Simulation summary

Q: What does transition-state theory on rev-vdW-DF2//r²SCAN+rVV10 give for the etch step (*Ge)2(*GeH)Ge(SH) + HCl(g) → (*Ge)(*GeH)GeCl(SH) + *GeH (HCl breaking the Ge-Ge back bond) on Ge(100)-(2×1), with one SH and one H on each dimer, and every SH on the same side of the row (at a site where one Ge atom starts bonded to S at 2.26, Ge at 2.45, Ge at 2.46, Ge at 2.50 Å, 1.28 nm² cell) (remark: r2SCAN+rVV10 missed its lab check on barriers; a lower path may exist)?
A: The base-10 logarithm of the forward rate per unoccupied site in s⁻¹, from the gas at 1 Torr, 25 °C is -12.6, the base-10 logarithm of the forward rate per unoccupied site in s⁻¹, from the gas at 1 Torr, 250 °C is -6.0, the base-10 logarithm of the forward rate per unoccupied site in s⁻¹, from the gas at 1 Torr, 600 °C is -2.4, the log10 of the rate coefficient in s⁻¹ for crossing the activation barrier from the adsorbed state, 25 °C is -6.8, the log10 of the rate coefficient in s⁻¹ for crossing the activation barrier from the adsorbed state, 250 °C is 1.6 and the log10 of the rate coefficient in s⁻¹ for crossing the activation barrier from the adsorbed state, 600 °C is 6.1.

Q: What does transition-state theory on rev-vdW-DF2//r²SCAN+rVV10 give for the etch step (*O)SiF3 + ClF3(g) → *OClF2 + SiF4(g) (ClF3 breaking the last Si-O back bond; once the site has reacted with 2 HF) on amorphous SiO2 with 4.1 × 10¹⁴ F atoms/cm² (initial d(Si-F) = 1.56, 1.57, 1.57 Å and d(Si-O) = 1.60 Å at the reacting Si, 1.60 Å bond broken, cell area 1.45 nm²) (remark: r2SCAN+rVV10 missed its lab check on barriers; a lower path may exist; one patch of a glass that a learned potential made; one site of one small amorphous model; the surface is metastable, as it has a lower form)?
A: The log10 of the forward rate per vacant site (s⁻¹) from the gas at a reactant partial pressure of 1 Torr and 25 °C is -14.8, the log10 of the forward rate per vacant site (s⁻¹) from the gas at a reactant partial pressure of 1 Torr and 250 °C is -8.7, the log10 of the forward rate per vacant site (s⁻¹) from the gas at a reactant partial pressure of 1 Torr and 600 °C is -5.2, the log₁₀[k(25 °C)/s⁻¹] for reaction from the adsorbed complex is -10.6, the log₁₀[k(250 °C)/s⁻¹] for reaction from the adsorbed complex is -1.6 and the log₁₀[k(600 °C)/s⁻¹] for reaction from the adsorbed complex is 3.2.